crystal	symmetry	case	method	remark	result
underdense amorphous InGaZnO₄ of density 5.24 g/cm³	-	O atom (neighbours Ga at 1.79 Å (which has 4 O), Ga at 1.87 Å (5 O), Zn at 1.91 Å (4 O)), sample 3, generated by quenching, no defect introduced	r²SCAN ΔSCF	not checked against measurements; a learned potential made the glass	O 1s core-level shift (CLS) from the mean O binding energy in the pristine film -0.25 eV
Mo(110), with half a layer of O in threefold hollows (2×1)	-	O atom (bonded to H and C; donating an H bond to O) of intact adsorbed HCOOH, coverage 0.89 per nm²	PBEsol ΔSCF on r²SCAN+rVV10 geometries	not checked against measurements; at best metastable, as a reacted form is lower	oxygen 1s binding energy plus the work function of the adsorbate-free surface, relative to the 1s binding energy of oxygen bonded to hydrogen and carbon in HCOOH vapor -2.39 eV
In-Ga-Zn oxide (amorphous, 1:1:2 metal atomic ratio)	-	O atom (of a hydroxyl; neighbours Ga at 1.85 Å (which has 4 O), In at 2.16 Å (5 O); H at 0.990 Å; 0.99 Å from the defect) at interstitial H (charge +1; as a hydroxyl; nearest metals Ga at 2.4 Å, Ga at 2.6 Å, In at 2.8 Å, Zn at 3.1 Å and In at 3.3 Å)	r²SCAN ΔSCF	a learned potential made the glass; without the cell's charged background, about 0.2 eV higher per unit of positive charge	O 1s core-level shift (CLS) from the mean O binding energy in the pristine film 1.65 eV
In-Ga-Zn oxide (amorphous, 2:1:2 metal atomic ratio)	-	O atom (of a hydroxyl; neighbours Ga at 2.00 Å (which has 5 O), In at 2.22 Å (6 O), In at 2.26 Å (5 O); H at 0.983 Å; 0.98 Å from the defect) at interstitial H (charge -1; as a hydroxyl; nearest metals Ga at 2.3 Å, In at 2.4 Å, Zn at 2.7 Å, In at 2.7 Å and Zn at 2.8 Å)	r²SCAN ΔSCF	a learned potential made the glass; it may ionize in a larger cell; metals trap two of the electrons, and in HSE06 such forms are almost never as stable as charge +1; without the cell's charged background, about 0.2 eV higher per unit of positive charge	O 1s core-level shift (CLS) from the mean O binding energy in the pristine film 1.73 eV
beta-gallium(III) oxide	-	vanadium replacing Ga, charge +2, on the Ga site with 4 O at 1.84 to 1.87 Å, atom: O with 1 V at 1.73 Å and 1 Ga at 2.11 Å, 1.7 Å from the defect	PBEsol ΔSCF on r²SCAN geometries	such values missed their lab check	O 1s BE shift referenced to the same crystallographic site in the pristine host 0.93 eV; ΔE_B(O 1s) relative to the perfect-crystal O site average 1.04 eV
In-Ga-Zn oxide (amorphous, 3:1:2 metal atomic ratio)	-	O atom (of a hydroxyl; neighbours In at 2.17 Å (which has 5 O), In at 2.29 Å (5 O), In at 2.38 Å (5 O); H at 0.972 Å; 0.97 Å from the defect) at an O vacancy holding two H (charge +2; as one H on metal and a hydroxyl; the missing O was bonded to 4 In; nearest metals In at 2.0 Å, In at 2.2 Å, In at 2.3 Å, In at 2.5 Å and Ga at 3.5 Å)	HSE06 ΔSCF on r²SCAN geometries	a learned potential made the glass; includes a lasting rearrangement of the glass; without the cell's charged background, about 0.2 eV higher per unit of positive charge	O 1s core-level shift (CLS) from the mean O binding energy in the pristine film 2.17 eV
HfO2 on Ga-terminated GaAs(001)	-	O atom (bonded to 1 Ga at 1.77 Å and 1 Hf at 1.93 Å with an angle of 137°; 1.0 Å into the amorphous HfO2 from the interface) in a stack	r²SCAN ΔSCF on HSE06 geometries	atoms' shifts narrowly missed their lab check; one small model of the interface	O 1s binding energy shift relative to the average inside the amorphous HfO₂ -0.78 eV
W(110)–monoclinic HfO₂(010)–W(110) junction with O added at an areal density of 5.6 nm⁻²	-	O atom (bonded to 3 Hf at 2.06 to 2.15 Å; 4.6 Å into the monoclinic HfO2(010) from the electrode's outer plane) in a stack	LAK ΔSCF on r²SCAN geometries	atoms' shifts narrowly missed their lab check; one small model of the interface; the shift's zero is unsure by a few tenths of an eV	O 1s XPS chemical shift referenced to the average binding energy of sites 3 to 5.5 Å from the metal in monoclinic HfO₂(010) -0.24 eV
wurtzite BeO	P63mc	vacancy of O next to a vacancy of O, charge +2, atom: O with 5 Be at 1.65 to 2.06 Å, 2.6 Å from the defect	HSE06 ΔSCF on r²SCAN geometries	such values missed their lab check	ΔBE(O 1s) vs. defect-free bulk 1.19 eV
In-Ga-Zn oxide (amorphous, 5:1:6 metal atomic ratio)	-	O atom (neighbours In at 2.12 Å (which has 4 O), In at 2.19 Å (5 O), In at 2.26 Å (4 O), In at 2.46 Å (5 O); 2.33 Å from the defect) at an O vacancy (charge 0; the missing O was bonded to 4 In; nearest metals In at 1.5 Å, In at 2.1 Å, In at 2.2 Å, In at 2.6 Å and Zn at 3.7 Å)	LAK ΔSCF on r²SCAN geometries	not checked against measurements; a learned potential made the glass	O 1s core-level shift (CLS) from the mean O binding energy in the pristine film 0.33 eV
In-Ga-Zn oxide (amorphous, 2:1:1 metal atomic ratio)	-	O atom (of a hydroxyl; neighbours In at 2.16 Å (which has 5 O), In at 2.22 Å (6 O); H at 0.980 Å; 0.98 Å from the defect) at interstitial H (charge +1; as a hydroxyl; nearest metals Zn at 2.5 Å, In at 2.6 Å, In at 2.7 Å, In at 2.9 Å and In at 3.2 Å)	HSE06 ΔSCF on r²SCAN geometries	a learned potential made the glass; without the cell's charged background, about 0.2 eV higher per unit of positive charge	O 1s core-level shift (CLS) from the mean O binding energy in the pristine film 1.72 eV
amorphous ternary oxide containing gallium and zinc in a mole ratio of 1 to 1	-	O atom (neighbours Ga at 1.88 Å (which has 4 O), Ga at 1.92 Å (4 O), Ga at 1.98 Å (4 O); 1.92 Å from the defect) at an O vacancy (charge +2; the missing O was bonded to 2 Ga and 2 Zn; nearest metals Ga at 1.8 Å, Ga at 2.4 Å, Zn at 2.5 Å, Zn at 2.8 Å and Zn at 2.8 Å)	HSE06 ΔSCF on r²SCAN geometries	not checked against measurements; a learned potential made the glass; includes a lasting rearrangement of the glass; without the cell's charged background, about 0.2 eV higher per unit of positive charge	O 1s core-level shift (CLS) from the mean O binding energy in the pristine film 1.06 eV
hydroxylated MgO(111) surface with 13.1 bridging OH groups per nm²	-	O atom (in ClMoO2; bonded to Mo; accepting an H bond from O; one of 2 alike) of the adsorbed product of the step O-H* + MoO2Cl2 → O-MoO2Cl* + HCl, surface coverage 1.09 nm⁻²	HSE06 ΔSCF on r²SCAN+rVV10 geometries	not checked against measurements; the product may have lower forms; less sure, as electrons probably drifted into a level that the hole pulls down	O 1s core-level shift with respect to Mo-bound O in gaseous MoO₂Cl₂ -5.13 eV
In-Ga-Zn oxide (amorphous, 2:3:1 metal atomic ratio)	-	O atom (neighbours Ga at 1.90 Å (which has 5 O), In at 2.16 Å (5 O), In at 2.17 Å (6 O); 3.92 Å from the defect) at an O vacancy (charge 0; the missing O was bonded to 1 In and 2 Ga; nearest metals Ga at 1.4 Å, Ga at 1.7 Å, In at 2.3 Å, Ga at 3.5 Å and Zn at 3.6 Å)	r²SCAN ΔSCF	not checked against measurements; a learned potential made the glass	O 1s core-level shift (CLS) from the mean O binding energy in the pristine film -0.39 eV
Al₂O₃ on In₀.₅Ga₀.₅As(001) with cation termination	-	O atom (bonded to 3 Al at 1.80 to 2.04 Å and 1 In at 2.15 Å; 4.6 Å from the defect's centre; 1.4 Å into the amorphous Al2O3 from the interface) at an O vacancy (charge +2; 4.5 Å into the amorphous Al2O3 from the interface) in a stack	PBEsol ΔSCF on HSE06 geometries	atoms' shifts narrowly missed their lab check; one small model of the interface; the alloy is an ordered stand-in	O 1s core-level shift with respect to the mean binding energy in the interior of a-Al₂O₃ without the defect 0.67 eV; initial-state component of the O 1s binding-energy shift, referenced to the average peak position inside the pristine a-Al₂O₃ 1.52 eV; O 1s binding energy shift arising from final-state effects, relative to the average line inside the amorphous Al₂O₃ in the absence of the defect -0.85 eV
monoclinic hafnia	-	Taᵢ, charge +1, atom: O with 1 Ta at 2.08 Å and 3 Hf at 2.12 to 2.19 Å, 2.1 Å from the defect	PBEsol ΔSCF on r²SCAN geometries	such values missed their lab check	O 1s BE shift referenced to the same crystallographic site in the pristine host 0.79 eV; ΔE_B(O 1s) relative to the perfect-crystal O site average 0.55 eV